IrIn3 (space group Cmcm), (010) surface, 9.6 Å film; optB88-vdW (remark: doubtful: it includes the strain energy of another functional's geometry); specific surface energy: 0.8 J m⁻²
(100)-oriented monoclinic TeSe5 surface (space group C2), 5.3 Å film; rev-vdW-DF2; valence band maximum below the vacuum level: 6.0 eV
trigonal Sn6Cu3AuCo2 (space group P312); r2SCAN meta-GGA; computed band gap: 0.0 eV
(10-11)-oriented rhombohedral AlGa2La4 surface (space group R-3m), 4.4 Å film; HSE06 hybrid DFT; work function φ: 2.3 eV
(010)-oriented monoclinic BiSrO2Br surface (space group P2_1/m), 10.6 Å film; DFT-LDA; CBM depth below vacuum: 2.5 eV
Cu3AsS4 (space group I-42m), Pd substituting for Cu (site 1 of 2), 1 in 15; GGA-PBEsol; energy of substitution: 0.5 eV
tetragonal AgMg2GeTe4 (space group I-42m), substitutional Sb impurity at the Ge site, 1 in 5; GGA-PBEsol; energy of substitution: 0.2 eV
Au3In4 (space group C2/m), neutral Au interstitial, 28-atom cell; HSE06 hybrid DFT; near-Fermi-level density of states (DOS, window half-width ≈ 0.4 eV): 0.295 states/eV per atom
AlNb2C MAX phase, substitutional Sn impurity at the Al site, 1 in 8; HSE06 hybrid DFT; near-Fermi-level density of states (DOS, window half-width ≈ 0.4 eV): 0.295 states/eV per atom
AgCoF4 (space group Cmmm), (010) surface, 14.5 Å film; r2SCAN+rVV10 (remark: not the ground state); max. atomic spin moment m_s: 3.137 μB
orthorhombic W2MoGe3Si3 (space group Amm2); PET-OMAD-S (machine-learned potential); modulus of rigidity (Hill average): 149.9 GPa; VRH Young's modulus: 358.4 GPa; highest phonon frequency at q = 0 for the cell used in the calculation: 373.3 cm^-1; formation energy referenced to the Fmm2 phases of WGeSi and MoGeSi: -1.550 meV/atom; VRH Poisson's ratio: 0.195; longitudinal sound velocity v_l (polycrystalline): 6.287 km/s
orthorhombic Sn2S3Te (space group Pmc2_1); rVV10; near-Fermi-level density of states (DOS, window half-width ≈ 0.4 eV): 0.227 states/eV per atom
monoclinic Al4GaIn2P7 (space group Cm); HISS; computed widest DOS gap near the Fermi level E_F: 2.432 eV; computed energy separation between the highest filled and lowest empty states: 2.432 eV
tetragonal Cd2OTe (space group I-42d), neutral Cd vacancy, 32-atom cell; GGA-PBEsol; near-Fermi-level density of states (DOS, window half-width ≈ 0.4 eV): 0.217 states/eV per atom
MnFe2Ni (space group P4mm), (110) surface, 5.2 Å film; GGA-PBEsol; specific surface energy: 3.1 J m⁻²
hexagonal Al5Co2 (space group P6_3/mmc); SevenNet-0 (machine-learned potential); formation energy: -0.5 eV atom⁻¹; vs observed: formation enthalpy -294 kJ/mol (ε)
La4Ca3, slab cut parallel to the (101) plane, about 11 Å thick ({771} on the underlying cubic axes); GGA-PBEsol; cell length a: 3.713 angstrom; b-axis length: 37.68 angstrom; mean nearest-neighbour distance: 3.524 angstrom; height difference Δz between the highest and lowest atoms: 9.969 angstrom
Rh2O3(II)-type Fe2O3, substitutional Zn impurity at the Fe site, 1 in 16; BEEF-vdW (remark: doubtful: the moment doesn't fit the electron count, so bands are partly filled on this k-mesh); M_tot per cell: 56.72 μB; max. atomic spin moment m_s: 3.850 μB
(100)-oriented tetragonal InCu2Rh surface (space group I-4m2), 7.8 Å film; GGA-PBEsol; work function φ: 4.5 eV
monoclinic Sb4Te3 (space group C2/m), substitutional As impurity at the Sb site (site 4 of 4), 1 in 24; r2SCAN meta-GGA; computed energy separation between the highest filled and lowest empty states: 0.000 eV
YSc2PtGa3Ge2 (space group Amm2), (010) surface, 17.8 Å film; GGA-PBEsol; specific surface energy: 1.1 J m⁻²
rhombohedral CrInSr3O6 (space group R-3c); TM (remark: not the ground state); max. atomic spin moment m_s: 2.724 μB
TiNbSe (space group P4/nmm), sheet, 1 layer; MS-B86bl (remark: doubtful: it includes the strain energy of another functional's geometry); formation energy: -0.8 eV atom⁻¹
hexagonal InNi2La (space group P6_3/mmc); GGA-PBEsol; formation energy: -0.4 eV atom⁻¹
rhombohedral AlBiF6 (space group R-3), substitutional Ge impurity at the Bi site, 1 in 4; GGA-PBEsol; M_tot per cell: 1 μB; max. atomic spin moment m_s: 0.321 μB
tetragonal Zn2Pd5La2 (space group P4/mmm), neutral Zn interstitial, 36-atom cell; r2SCAN+SOC; near-Fermi-level density of states (DOS, window half-width ≈ 0.4 eV): 0.396 states/eV per atom
Mo3MnAl2C2 (space group P3m1); HSE06 hybrid DFT; magnetization M: 0.3 μ_B/atom
trigonal Zr2Hf3SSe9 (space group P3m1), neutral Hf-on-Zr antisite defect (site 2 of 2), 45-atom cell, from the pure elements; r2SCAN+D3(BJ)-ATM; defect formation enthalpy ΔH_f: 0.1 eV
ZnCoIr2, slab cut parallel to the (100) plane, about 9 Å thick, with Mn for the outermost Co; HSE06 hybrid DFT; magnetization M: 0.6 μ_B/atom
tetragonal CoRuMoTi3 (space group P4mm), substitutional vanadium impurity at the Mo site, 1 in 4; r2SCAN meta-GGA; energy of substitution: 0.2 eV
(010)-oriented orthorhombic Al2InNiIr2Ti3 surface (space group Amm2), 6.2 Å film; GGA-PBEsol; near-Fermi-level density of states (DOS, window half-width ≈ 0.2 eV): 1.036 states/eV per atom
(001)-oriented orthorhombic FeB4 surface (space group Pnnm), 4.5 Å film; r2SCAN meta-GGA (remark: doubtful: it includes the strain energy of another functional's geometry); specific surface energy: 2.8 J m⁻²